DFT results

| compound | symmetry | method | Debye temperature from elastic wave velocities [K] |
|---|---|---|---|
| trigonal ordered Cd0.5Zn0.5S0.75Se0.25 | P3m1, no. 156 | GGA-PBEsol | 252.1 |